First-principles data

Al2Sc3N5 (Immm, #71), (0 0 1)-oriented surface, 15.2 Å thick by DFT-PBEsol → ionisation energy 3.11 eV
GaInSeTe (R3m, #160), 2D sheet, thickness of 2 layers by PBE+D3 (remark: doubtful) → ionisation energy 4.80 eV
zinc-blende GaAs (F-43m), (110) surface, 8.0 Å film by vdW-DF-C09 → ionisation energy 4.92 eV; vs experiment: ionisation energy 5.5 eV (zinc blende, single crystal, (110) face, cleaved in UHV)
ZrSnS4 (P2/m), sheet, 2 layers by PBE+D3(BJ) → ionisation energy 6.56 eV
GaInSe2 (P-3m1, #164), 2D sheet, thickness of 3 layers by r2SCAN+rVV10 (remark: doubtful) → ionisation energy 5.85 eV
Al5As4Sb (R3m, #160), (11-20)-oriented surface, 4.1 Å thick by revPBE+D3(BJ) → ionisation energy 5.58 eV
cubic SnCs2Br6, (1 1 1)-oriented surface, 12.5 Å thick by HSE06@PBE → ionisation energy 7.09 eV
ferroelectric TaLiO3 (R3c, #161), (11-20)-oriented surface, 7.7 Å thick by rVV10 → ionisation energy 7.14 eV
Bi2Te2Se (R3m), sheet, 1 layer by PBE+D3 (remark: doubtful) → ionisation energy 5.83 eV
Ge5Si (P3m1, #156), (11-20)-oriented surface, H-capped slab of thickness 6.1 Å by DFT (LDA) → ionisation energy 4.75 eV
HfGeTe4 (Cmc21), (110) surface, 11.5 Å film by DFT-PBE → ionisation energy 4.76 eV
NaSbTe2 (P3m1), (11-20) surface, 13.0 Å film by DFT-r2SCAN (remark: doubtful: the cells may differ in a second way, such as a distortion that only some of them made, so their differences needn't come from the stated change) → ionisation energy 5.23 eV
TiSnS4 (P2/m), sheet, 1 layer by PBE+D3(BJ) → ionisation energy 6.31 eV
rock-salt CaTe (Fm-3m), (110) surface, 6.7 Å film by DFT (LDA) → ionisation energy 3.76 eV
wurtzite BP (P63mc, #186), (11-20)-oriented surface, 4.7 Å thick by RPBE → ionisation energy 5.70 eV
β-HgS (F-43m), (110) surface, 8.4 Å film by WC → ionisation energy 5.38 eV; vs experiment: HgS (phase not stated): ionisation energy 5.9 eV (photoelectric threshold)
K2Au2GeSe4 (Fddd), (010) surface, 14.0 Å film by DFT-PBE → ionisation energy 5.16 eV
Al2NP (R3m, #160), (11-20)-oriented surface, 6.9 Å thick by DFT-r2SCAN → ionisation energy 5.46 eV
WSe2, sheet by SCAN → ionisation energy 5.30 eV
PtSn2S4Se2, 2D sheet by DFT-HSE06 → ionisation energy 6.89 eV
GaIn2Sb3 (P3m1, #156), (11-20)-oriented surface, 9.0 Å thick by DFT-PBE → ionisation energy 4.45 eV
vacancy-ordered double perovskite SnCs2Cl6, (1 1 1)-oriented surface, 11.9 Å thick by DFT-PBEsol → ionisation energy 6.83 eV
TlCsClI (P4mm, #99), (1 1 0)-oriented surface, 17.1 Å thick by HSE06@PBE → ionisation energy 5.27 eV
InBP2 (P3m1, #156), (11-20)-oriented surface, 7.2 Å thick by DFT-PBEsol → ionisation energy 4.85 eV